Crystal & Case & Theory & Remark & Result \\
\hline
Ir(acac)3 adsorbate on the (111) face of Ir bearing an adlayer of 11.2 aluminum atoms per square nanometer & 1.61 nm² cell, acac: acetylacetonate & r2SCAN+rVV10//rev-vdW-DF2 & the same calculation in rev-vdW-DF2 missed its lab check on clean surfaces; the search may have missed a lower arrangement of the layer & adsorption energy (negative if bound) -0.70 eV \\
O$_2$/α-cristobalite SiO$_2$(101), single-silanol density 4.9 nm⁻² & coverage 0.61 per nm², intact & RPBE-D3//r2SCAN+rVV10 & the same calculation in r2SCAN+rVV10 missed its lab check & adsorption energy (negative if bound) -0.10 eV \\
AlMe2Cl adsorbed on Si(111), with one CH3 on each top Si atom & coverage 0.87 per nm², intact & RPA@PBEsol//r2SCAN+rVV10 & not checked against measurements; counts from the monomer, though the vapour can be largely dimers & adsorption energy (negative if bound) -0.32 eV \\
ZrBr$_4$ adsorbate on a hydroxylated α-Al$_2$O$_3$(0001) surface with a bridging OH coverage of 15.3 per nm² & coverage 0.73 per nm², intact & HSE06-D3//r2SCAN+rVV10 & not checked against measurements & adsorption energy (negative if bound) -3.16 eV \\
trimethyl(pyrrolidino)silane adsorbed on amorphous Si2N2O with 1.7 NH2, 3.4 OH and 3.4 NH per nm² & coverage 0.85 per nm², intact & HSE06-D3//r2SCAN+rVV10 & not checked against measurements; one small patch, and a learned potential made the glass; the surface is metastable, as it has a lower form & adsorption energy (negative if bound) -1.00 eV \\
SiH(NMe2)3 adsorbed on bare AlN(10-10) & coverage 1.08 per nm², intact & ωB97M-V//r2SCAN+rVV10 & not checked against measurements; at best metastable, as a reacted form is lower in r2SCAN+rVV10 & adsorption energy (negative if bound) -2.78 eV \\
CH$_3$F* on Al/Co-terminated CoAl(110) & - & RPBE//rev-vdW-DF2 & the same calculation in rev-vdW-DF2 missed its lab check & adsorption energy (negative if bound) 0.10 eV; formation energy (against CH4(g), HF(g) and H2(g)) 1.30 eV \\
adsorbed N$_2$ on bare amorphous InGaZnO$_4$ & coverage 0.86 per nm², intact & RPBE-D3//r2SCAN+rVV10 & not checked against measurements; one small patch, and a learned potential made the glass & adsorption energy (negative if bound) -0.24 eV \\
adsorbed HfCl$_4$ on a hydroxylated rutile SnO$_2$(110) slab with 4.7 terminal OH and 4.7 bridging OH per square nanometre & coverage 0.78 per nm², intact & RPA+rSE@PBEsol//r2SCAN+rVV10 & not checked against measurements; depends on the slab's thickness & adsorption energy (negative if bound) -1.84 eV \\
SiH3(NMe2) adsorbed on β-Si3N4(0001) with 6.0 NH2 and 6.0 NH per nm² & coverage 0.67 per nm², intact & rev-vdW-DF2//r2SCAN+rVV10 & not checked against measurements & adsorption energy (negative if bound) -0.37 eV \\
BH$_3$ adsorbed on the Ru(0001) surface with 2.5 preadsorbed acetylacetonate ligands per nm² & 1.59 nm² cell, acac: acetylacetonate & r2SCAN+rVV10//rev-vdW-DF2 & the same calculation in rev-vdW-DF2 missed its lab check on clean surfaces & adsorption energy (negative if bound) -3.22 eV \\
HiPr-amd adsorbed on Co(0001) & HiPr-amd: N,N'-diisopropylacetamidine & r2SCAN+rVV10//rev-vdW-DF2 & the same calculation in rev-vdW-DF2 missed its lab check & adsorption energy (negative if bound) -1.58 eV; formation energy (against CH4(g), NH3(g) and H2(g)) 6.02 eV \\
InMe3 adsorbed on hydroxylated monoclinic ZrO2(-111), with 4.5 bridging OH per nm² & coverage 0.75 per nm², intact & rev-vdW-DF2//r2SCAN+rVV10 & not checked against measurements; a bond of the surface opens & adsorption energy (negative if bound) -1.02 eV \\
SiMe3(NMe2) adsorbed on hydroxylated β-Ga2O3(010), with 5.8 terminal OH and 5.8 bridging OH per nm² & coverage 0.73 per nm², intact & ωB97M-V//r2SCAN+rVV10 & not checked against measurements & adsorption energy (negative if bound) -0.91 eV \\
HCHO(ads) on Mo$_5$Si$_3$(110) with Si termination & - & rev-vdW-DF2 & this method missed its lab check & adsorption energy (negative if bound) -1.92 eV; formation energy (against CH4(g), H2O(g) and H2(g)) 0.42 eV \\
Co(CO)3(NO) adsorbed on Co/Si-terminated CoSi(100) precovered with 20.5 Co per nm² & 1.17 nm² cell & r2SCAN+rVV10//rev-vdW-DF2 & the same calculation in rev-vdW-DF2 missed its lab check on clean surfaces; the energy of spin polarization is rev-vdW-DF2's; an adsorbed state may be short-lived; it may split as it lands; the slab's lower magnetic state isn't used & adsorption energy (negative if bound) -4.77 eV \\
MoOCl$_3$/Mo(321) & - & rev-vdW-DF2 & this method missed its lab check; some starts fell apart, so it may be short-lived & adsorption energy (negative if bound) -6.45 eV; formation energy (against Mo(s), HCl(g), H2O(g) and H2(g)) -6.87 eV \\
CH$_2$CHCCH* on Co/Si-terminated CoSi$_2$(110) & - & optB88-vdW//rev-vdW-DF2 & the same calculation in rev-vdW-DF2 missed its lab check & adsorption energy (negative if bound) -2.73 eV; formation energy (against CH4(g) and H2(g)) 4.07 eV \\
NO/Rh(211) & - & r2SCAN+rVV10//rev-vdW-DF2 & the same calculation in rev-vdW-DF2 missed its lab check; the slab's lower magnetic state isn't used & adsorption energy (negative if bound) -2.94 eV; formation energy (against NH3(g), H2O(g) and H2(g)) 1.52 eV \\
BF$_3$ adsorbed on hydroxylated monoclinic HfO$_2$($\bar{1}$11), with 2.3 terminal OH, 2.3 bridging OH and 2.3 H$_2$O per nm² & coverage 0.76 per nm², intact & HSE06-D3//r2SCAN+rVV10 & not checked against measurements; a bond of the surface opens & adsorption energy (negative if bound) -1.92 eV \\
EtI adsorbed on bare Cu2O(111) & coverage 0.81 per nm², intact & RPBE-D3//r2SCAN+rVV10 & not checked against measurements & adsorption energy (negative if bound) -1.27 eV \\
cyclo[C(CHCH3)CHCHCHCH] adsorbed on Ni/Si-terminated NiSi(111) & - & optB88-vdW//rev-vdW-DF2 & the same calculation in rev-vdW-DF2 missed its lab check & adsorption energy (negative if bound) -2.36 eV; formation energy (against CH4(g) and H2(g)) 5.86 eV \\
W(110) with adsorbed SiH$_4$ and no other surface species or termination layer & coverage 0.88 per nm², intact & rev-vdW-DF2 & the same calculation in r2SCAN+rVV10 missed its lab check; partly dissociated, with a bond stretched by over 18%; at best metastable, as a reacted form is lower in r2SCAN+rVV10 & adsorption energy (negative if bound) -2.69 eV \\
adsorbed TaBr$_5$ on Al-terminated Al$_3$Ta(110) carrying 7.2 pre-adsorbed Br per nm² & 1.4 nm² cell & rev-vdW-DF2 & this method missed its lab check on clean surfaces; the surface itself rearranges; may include a further rebuilding of the surface & adsorption energy (negative if bound) -0.47 eV \\
CH3Cl adsorbed on Al-terminated γ-TiAl(110) & - & r2SCAN+rVV10//rev-vdW-DF2 & the same calculation in rev-vdW-DF2 missed its lab check; the slab's lower magnetic state isn't used & adsorption energy (negative if bound) -0.35 eV; formation energy (against CH4(g), HCl(g) and H2(g)) 0.59 eV \\
MoO$_2$Cl$_2$ on a Ge(100)-(2×1) slab whose dimers each hold one OH and one H, with all OH on the same side of the row & coverage 0.78 per nm², intact & ωB97M-V//r2SCAN+rVV10 & not checked against measurements & adsorption energy (negative if bound) -1.17 eV \\
EtSH adsorbed on Si0.5Ge0.5(100)-(2×1), with one H on each dimer atom & coverage 0.82 per nm², intact & ωB97M-V//r2SCAN+rVV10 & not checked against measurements; one random arrangement of the alloy & adsorption energy (negative if bound) -0.35 eV \\
Si3H8 adsorbed on Si/Ti-terminated Ti5Si3(0001) & - & RPBE//rev-vdW-DF2 & the same calculation in rev-vdW-DF2 missed its lab check; its magnetic state may differ from rev-vdW-DF2's; the program warned about an electronic state & adsorption energy (negative if bound) -1.47 eV; formation energy (against SiH4(g) and H2(g)) -1.27 eV \\
PH$_3$ on hydroxylated bixbyite In$_2$O$_3$(111) with 3.4 bridging OH per nm² & coverage 0.56 per nm², intact & RPBE-D3//r2SCAN+rVV10 & not checked against measurements & adsorption energy (negative if bound) -0.49 eV \\
SiCl2I2 adsorbed on Mo/Si-terminated tetragonal MoSi2(110) & - & rev-vdW-DF2 & this method missed its lab check & adsorption energy (negative if bound) -2.78 eV; formation energy (against HCl(g), SiH4(g), HI(g) and H2(g)) -5.64 eV \\
atomic F adsorbed on bare θ-TaN(0001), ending in Ta & coverage 1.12 per nm² & rev-vdW-DF2 & the same calculation in r2SCAN+rVV10 missed its lab check; the surface is metastable, as it has a lower form & adsorption energy (negative if bound) -6.07 eV; adsorption energy (against half a free F2 molecule) -4.89 eV \\
O$_2$/α-MoO$_3$(010) (clean surface) & coverage 0.77 per nm², intact & RPBE-D3//r2SCAN+rVV10 & not checked against measurements & adsorption energy (negative if bound) -0.06 eV \\